crystal; symmetry; system; theory; largest shift of a host atom [Å]
RbHS; P2_1/m, no. 11; H_i×, 36-atom host supercell; DFT-PBEsol; 1.162